First-principles data

## EuB6 (Pm-3m)
B3LYP results
spin contribution to the Eu magnetic moment: 6.87 Bohr magnetons

## K2EuSiSe5 (P21/c)
LDA results
spin contribution to the Eu magnetic moment: 6.71 Bohr magnetons